{"compound": "CaPt2SnSi", "space_group": "P4/nmm", "system": "recoil-free γ-ray resonance absorption by tin-119", "method": "DFT-r2SCAN", "chemical isomer shift of tin relative to SnO2 or CaSnO3 [mm/s]": 1.70, "Mössbauer quadrupole splitting of tin [mm/s]": 0.94, "Vzz at the Sn nucleus [×10²¹ V/m²]": -11.3, "asymmetry parameter η of the Sn EFG tensor": 0.00}
{"compound": "Y6SbAs2S3", "space_group": "C2/m", "method": "DFT-r2SCAN", "Vzz at the Sb nucleus [×10²¹ V/m²]": 1.84, "asymmetry parameter η of the Sb EFG tensor": 0.63, "magnitude of e²qQ/h at the Sb site [MHz]": 24.2, "highest NQR transition frequency for Sb [MHz]": 6.81, "Vzz at the As nucleus [×10²¹ V/m²]": 1.95, "asymmetry parameter η of the As EFG tensor": 0.03}
{"compound": "Ca3Pt2Ge4", "space_group": "C2/m", "method": "DFT-r2SCAN", "N_3d(EF) of Ca in states/(eV·Ca atom)": 0.31, "N_5d(EF) of Pt in states/(eV·Pt atom)": 0.28, "N_4s(EF) of Ge in states/(eV·Ge atom)": 0.027, "N_4p(EF) of Ge in states/(eV·Ge atom)": 0.38}
{"compound": "Ca2Pt3GeSi4", "space_group": "P-4m2", "method": "DFT-r2SCAN", "DOS at EF with SOC [per eV per atom]": 0.36}